| Compound | Case | Functional | Remark | Solution energy (taking up rock-salt BaO and giving off rock-salt MgO) [eV per Ba] | Vacuum-level step change abs(ΔE_vac(doped) − ΔE_vac(undoped)) [eV] |
|---|---|---|---|---|---|
| a free-standing (100) film of 7 cation layers cut from rock salt (Fm-3m) MgO | 3×3 cell, bare, doped with 1 Ba for Mg per 79 Å² cell, dopants in the middle layers | LDA on r2SCAN+rVV10 geometries | not checked against measurements | 4.855 | 0.00 |